Interstitial Ni in Cu2ZnSnS4 [I-42m] was studied in the study of a defect (r2SCAN, against HSE06's band edges), where its defect formation energy E$_{f}$ (E$_{F}$ at midgap, most favorable chemical potentials) equals 1.73 eV and its formation energy of the interstitial with the Fermi level at midgap, referenced to the pure element equals 1.45 eV.

Within the study of a defect (r2SCAN, against HSE06's band edges), an interstitial chlorine atom (Cl$_{\mathrm{i}}$) in As4 Hg1 Mg1 Si2 [I$\bar{4}$, tetragonal] is found to have a defect formation energy E$_{f}$ (E$_{F}$ at midgap, most favorable chemical potentials) of 3.27 eV and a formation energy of the interstitial with the Fermi level at midgap, referenced to the pure element of 0.69 eV.

Ga on As's site in As4Se3 [Pnma] was studied in the study of a defect (r2SCAN+rVV10, against HSE06's band edges), where its defect formation energy E$_{f}$ (E$_{F}$ at midgap, most favorable chemical potentials) equals 1.38 eV.

Within the study of a defect (r2SCAN+rVV10, against HSE06's band edges), interstitial P in PdSiSe3 [C2/m] is found to have a defect formation energy E$_{f}$ (E$_{F}$ at midgap, most favorable chemical potentials) of 2.50 eV and a formation energy of the interstitial with the Fermi level at midgap, referenced to the pure element of 1.95 eV.

Within the study of a defect (r2SCAN+rVV10, against HSE06's band edges), interstitial H in CuIn3As2Se2 [P-4m2] is found to have a defect formation energy E$_{f}$ (E$_{F}$ at midgap, most favorable chemical potentials) of 1.22 eV.

Within the study of a defect (r2SCAN, against HSE06's band edges, with one trapped carrier's self-interaction removed), bismuth on the titanium site (Bi$_{\mathrm{Ti}}$) in Ruddlesden-Popper strontium orthotitanate is found to have a defect formation energy E$_{f}$ (E$_{F}$ at midgap, most favorable chemical potentials) of 0.98 eV and a formation energy of the defect on its preferred site (Fermi level at midgap, most favourable chemical potentials) of 0.98 eV.

Copper on the magnesium site (Cu$_{\mathrm{Mg}}$) in Mg3 Te4 Zn1 [P$\bar{4}$3m, cubic] was studied in the study of a defect (r2SCAN+rVV10, against HSE06's band edges), where its defect formation energy E$_{f}$ (E$_{F}$ at midgap, most favorable chemical potentials) equals 0.32 eV.

An interstitial magnesium atom (Mg$_{\mathrm{i}}$) in Al1 Ga3 P4 [I$\bar{4}$2m, tetragonal] was studied in the study of a defect (r2SCAN, against HSE06's band edges), where its defect formation energy E$_{f}$ (E$_{F}$ at midgap, most favorable chemical potentials) equals 2.29 eV and its formation energy of the interstitial with the Fermi level at midgap, referenced to the pure element equals 1.61 eV.

Hg on Si's site in 24R-SiC [R3m] was studied in the study of a defect (r2SCAN, against HSE06's band edges), where its defect formation energy E$_{f}$ (E$_{F}$ at midgap, most favorable chemical potentials) equals 6.43 eV.

Interstitial O in SbAs3Te6 [P21/m] was studied in the study of a defect (r2SCAN+rVV10, against HSE06's band edges), where its defect formation energy E$_{f}$ (E$_{F}$ at midgap, most favorable chemical potentials) equals 1.11 eV and its formation energy of the interstitial with the Fermi level at midgap, referenced to the pure element equals -1.10 eV.

Within the study of a defect (r2SCAN, against HSE06's band edges), an interstitial nickel atom (Ni$_{\mathrm{i}}$) in triclinic La$_{2}$W$_{2}$O$_{9}$ is found to have a defect formation energy E$_{f}$ (E$_{F}$ at midgap, most favorable chemical potentials) of -0.65 eV and a formation energy of the interstitial with the Fermi level at midgap, referenced to the pure element of -0.65 eV.

Within the study of a defect (r2SCAN, against HSE06's band edges), cobalt on the germanium site (Co$_{\mathrm{Ge}}$) in Bi2 Ge3 O9 [P6$_{3}$/m, hexagonal] is found to have a defect formation energy E$_{f}$ (E$_{F}$ at midgap, most favorable chemical potentials) of 1.00 eV.

Within the study of a defect (r2SCAN, against HSE06's band edges), cobalt on the lutetium site (Co$_{\mathrm{Lu}}$) in orthorhombic lutetium molybdate is found to have a defect formation energy E$_{f}$ (E$_{F}$ at midgap, most favorable chemical potentials) of 1.19 eV.

An interstitial gallium atom (Ga$_{\mathrm{i}}$) in As3 Cd2 P1 Si2 [C2, monoclinic] was studied in the study of a defect (r2SCAN, against HSE06's band edges), where its defect formation energy E$_{f}$ (E$_{F}$ at midgap, most favorable chemical potentials) equals 2.92 eV and its formation energy of the interstitial with the Fermi level at midgap, referenced to the pure element equals 2.40 eV.

Within the study of a defect (r2SCAN, against HSE06's band edges), vanadium on the aluminum site in Al2 Cu2 S1 Se3 [C2, monoclinic] is found to have a defect formation energy E$_{f}$ (E$_{F}$ at midgap, most favorable chemical potentials) of 0.65 eV.

Within the study of a defect (r2SCAN, against HSE06's band edges), an interstitial copper atom (Cu$_{\mathrm{i}}$) in In1 La3 O6 [Cmc2$_{1}$, orthorhombic] is found to have a defect formation energy E$_{f}$ (E$_{F}$ at midgap, most favorable chemical potentials) of 1.35 eV and a formation energy of the interstitial with the Fermi level at midgap, referenced to the pure element of 1.35 eV.

Within the study of a defect (r2SCAN, against HSE06's band edges), an interstitial copper atom (Cu$_{\mathrm{i}}$) in hexagonal gallium nitride is found to have a defect formation energy E$_{f}$ (E$_{F}$ at midgap, most favorable chemical potentials) of 4.14 eV and an E$_{f}$(Cu_i) at E$_{F}$ = E$_{VBM}$ + E$_{g}$/2 with μ_Cu at its elemental value of 4.09 eV.

Within the study of a defect (r2SCAN, against HSE06's band edges), silicon on the selenium site (Si$_{\mathrm{Se}}$) in Cu3 O1 P1 Se3 [Cm, monoclinic] is found to have a defect formation energy E$_{f}$ (E$_{F}$ at midgap, most favorable chemical potentials) of 5.39 eV.

Within the study of a defect (r2SCAN, against HSE06's band edges), an interstitial chlorine atom (Cl$_{\mathrm{i}}$) in B$_{4}$C (boron carbide) [Cm, monoclinic] is found to have a defect formation energy E$_{f}$ (E$_{F}$ at midgap, most favorable chemical potentials) of 8.71 eV and a formation energy of the interstitial with the Fermi level at midgap, referenced to the pure element of 7.26 eV.

The aluminum self-interstitial (Al$_{\mathrm{i}}$) in Al2 O7 Si2 [C2/c, monoclinic] was studied in the study of a defect (r2SCAN, against HSE06's band edges), where its defect formation energy E$_{f}$ (E$_{F}$ at midgap, most favorable chemical potentials) equals 3.01 eV and its formation energy of the interstitial with the Fermi level at midgap, referenced to the pure element equals 1.51 eV.

Antimony on the tellurium site (Sb$_{\mathrm{Te}}$) in Ag2 Ge1 Hg1 S2 Te2 [C2, monoclinic] was studied in the study of a defect (r2SCAN+rVV10, against HSE06's band edges), where its defect formation energy E$_{f}$ (E$_{F}$ at midgap, most favorable chemical potentials) equals 0.60 eV.

Within the study of a defect (r2SCAN, against HSE06's band edges), tellurium on the nitrogen site (Te$_{\mathrm{N}}$) in MoN$_{2}$ (molybdenum dinitride) [P$\bar{6}$m2, hexagonal] is found to have a defect formation energy E$_{f}$ (E$_{F}$ at midgap, most favorable chemical potentials) of 8.91 eV.

Within the study of a defect (r2SCAN, against HSE06's band edges), an interstitial bromine atom (Br$_{\mathrm{i}}$) in As4 Be1 Ge2 Zn1 [I$\bar{4}$2m, tetragonal] is found to have a defect formation energy E$_{f}$ (E$_{F}$ at midgap, most favorable chemical potentials) of 3.76 eV and a formation energy of the interstitial with the Fermi level at midgap, referenced to the pure element of 2.42 eV.

A substitutional manganese atom (Mn$_{\mathrm{B}}$) in γ-boron was studied in the study of a defect (r2SCAN, against HSE06's band edges), where its defect formation energy E$_{f}$ (E$_{F}$ at midgap, most favorable chemical potentials) equals 2.79 eV.